yttrium orthoferrite (YFeO3) (No. 167) by PBE → density of states within about 0.2 eV of the Fermi level 0.629 states/eV per atom, spin polarisation near the Fermi level -65.42 %, largest spin moment on one atom 2.622 μB
TaTiRu2Co2 (No. 44), -3% (010) biaxial strain by rev-vdW-DF2 → density of states within about 0.2 eV of the Fermi level 1.232 states/eV per atom, energy relative to the unstrained cell 32.18 meV/atom, mean in-plane stress, positive in tension -12.90 GPa
NiAs-type PtSb by r²SCAN → density of states within about 0.2 eV of the Fermi level 0.413 states/eV per atom, mean Fermi velocity 8.317 10⁵ m/s
cupric oxide (CuO) (No. 131), (001) biaxial strain, ε_∥ = -4.5%, ε_⊥ = 0 by PBE → density of states within about 0.2 eV of the Fermi level 0.579 states/eV per atom, mean Fermi velocity 2.872 10⁵ m/s
Ag2Ni3Sn2 (No. 12), -2.4% (001) biaxial strain by PBEsol → density of states within about 0.2 eV of the Fermi level 0.599 states/eV per atom, energy relative to the unstrained cell 6.161 meV/atom, mean in-plane stress, positive in tension -2.191 GPa
BaSnN3 (No. 221), under an applied pressure of 1.5 GPa by PBE → density of states within about 0.2 eV of the Fermi level 1.177 states/eV per atom
TaTiW2 (No. 47) by LDA (VWN) → density of states within about 0.2 eV of the Fermi level 1.254 states/eV per atom, mean Fermi velocity 4.415 10⁵ m/s
NbSi4C4Sn (No. 44) by PBE → density of states within about 0.2 eV of the Fermi level 0.340 states/eV per atom
CrW2CN2 (Amm2), +1% uniaxial strain along [100] by PBE → density of states within about 0.2 eV of the Fermi level 0.483 states/eV per atom, energy relative to the unstrained cell 2.567 meV/atom, uniaxial stress, positive in tension 8.236 GPa
WSeTe, sheet by PBE → density of states within about 0.2 eV of the Fermi level 0.255 states/eV per atom
rhombohedral bismuth ferrite (No. 161), -3% (10-10) biaxial strain by PBE (remark: not the ground state) → density of states within about 0.2 eV of the Fermi level 0.634 states/eV per atom, spin polarisation near the Fermi level -53.94 %, largest spin moment on one atom 3.123 μB, energy relative to the unstrained cell 9.442 meV/atom, mean in-plane stress, positive in tension -3.850 GPa [experimental value: unstrained BiFeO3 (R3c): ordered moment = 3.75 μB (for Fe)]
Ba3P (No. 193) by PBEsol → density of states within about 0.2 eV of the Fermi level 1.186 states/eV per atom